Q: What does r2SCAN on r2SCAN+rVV10 geometries give for a C atom (bonded to 3 H and C) of intact adsorbed BuNH2 on dehydrated a-SiO₂ (strained, exposed Si sites, 1.4 free OH nm⁻²) (adsorbed at a surface density of 0.69 × 10¹⁴ per cm²) (remark: one small patch, and a learned potential made the glass; the surface is metastable, as it has a lower form)?
A: The Bader charge of C (ground state) is 0.01 e, the Bader charge of C (with the core hole, counting its charge) is -1.11 e and the adsorbate's gain of Bader electrons with the core hole (which overstates the charge transfer) is 0.05.